SnGeSi₂O₈ in Pmmm, +0.75% shear deformation between [100] and [001] by PBE → calculated energy gap 1.79 eV
thortveitite-type indium germanate, under 6 GPa by revPBE → electron band mass 0.23 m0
GeSSe in Pc by PET-OMAD-S (machine-learned potential) → isotropic shear modulus μ (Hill approximation) 12.60 GPa, Young's modulus (Voigt–Reuss–Hill average) 30.63 GPa, maximum zone-centre vibrational frequency of the computational cell 378.7 cm⁻¹, relative energy vs. I212121 ordering 1.155 meV/atom, Poisson's ratio νH in the Hill approximation 0.216, longitudinal wave velocity of the polycrystalline aggregate 2.928 km/s
W5S6Se4 in Cm by r2SCAN+D3(BJ) → shortest W nearest-neighbour distance 2.393 Å, longest W–neighbour distance in the first coordination sphere 2.535 Å
rock-salt lead selenide in Fm3̄m, (001)-plane biaxial strain: -1.6% by PBE → electron band mass 0.12 m0 [observed: unstrained PbSe (NaCl type, Fm-3m): electron mass 0.3 m_e (300 K, density-of-states)]
InScN₂ in Cm by RPBE → V/N 15.7 A^3/atom
rutile titanium dioxide in P4₂/mnm by HSE06 → calculated min. direct gap 3.265 eV [observed: smallest direct gap 3.2 eV (rutile)]
SiGe in P3m1 by r²SCAN → V/N 21.3 A^3/atom